Relaxed structures from a DFT study of Mg on Ge's site in Ge4Se3S (P-1)

They can include metastable forms and reference structures, such as a clean host or a free molecule. Learned potentials proposed many of the starting structures, and made any amorphous part.

A periodic cell (Ge31MgS8Se24), relaxed in DD-RSH-CAM:
64
Lattice="-11.7588 0.0165 -0.0215 3.5389 -2.9523 -10.8487 -3.7098 -11.5476 0.0072" pbc="T T T"
Ge -6.988 -7.612 -9.554
Ge -11.741 -13.424 -9.51
Ge -5.903 -13.41 -9.537
Ge -3.48 -10.535 -9.508
Ge -1.108 -7.661 -9.538
Ge -4.55 -4.753 -9.451
Ge -9.317 -10.54 -9.449
Ge 1.349 -4.823 -9.428
Se -8.389 -13.767 -9.166
Se -2.488 -13.822 -9.221
Se -5.991 -10.885 -9.232
Se -0.087 -10.903 -9.197
Se -9.483 -8.005 -9.232
Se -3.607 -8.009 -9.247
Se -7.072 -5.091 -9.189
Se -1.175 -5.138 -9.226
S -8.878 -10.872 -7.074
S -3.039 -10.909 -7.137
S -9.994 -5.137 -7.074
S -4.074 -5.138 -7.074
Se -6.554 -7.961 -7.039
Se -0.687 -8.011 -7.009
Se -7.64 -2.184 -7.005
Se -1.724 -2.214 -7.012
Ge -2.943 -13.315 -6.772
Ge -0.665 -10.533 -6.751
Ge -8.837 -13.267 -6.659
Ge -6.495 -10.494 -6.731
Ge -9.912 -7.549 -6.718
Ge -4.03 -7.544 -6.733
Ge -1.692 -4.773 -6.731
Ge -7.62 -4.729 -6.684
Ge -2.005 -6.999 -4.162
Ge -7.927 -6.906 -4.158
Ge -5.451 -3.941 -4.158
Ge -3.023 -1.195 -4.208
Ge -4.299 -9.768 -4.11
Ge -10.243 -9.685 -4.138
Ge 0.393 -3.988 -4.129
Mg -9.073 -1.132 -4.021
Se -10.208 -12.197 -3.949
Se -5.407 -6.485 -3.861
S -9.025 -3.59 -3.893
Se -4.146 -12.296 -3.769
S -7.861 -9.305 -3.814
Se -11.277 -6.51 -3.843
S -3.059 -3.581 -3.807
S -1.935 -9.417 -3.721
Se -2.483 -6.469 -1.667
Se -8.359 -6.426 -1.659
Se -6.019 -3.542 -1.694
Se -3.533 -0.687 -1.719
Se -10.753 -9.354 -1.623
Se -4.883 -9.359 -1.645
Se -11.86 -3.59 -1.635
Ge -7.403 -9.702 -1.46
Ge -8.56 -3.879 -1.532
Ge -6.06 -1.007 -1.468
Se -9.441 -0.646 -1.506
Ge -4.978 -6.826 -1.361
Ge -2.622 -3.932 -1.426
Ge -13.267 -9.679 -1.331
Ge -10.847 -6.825 -1.326
Ge -0.156 -1.079 -1.219
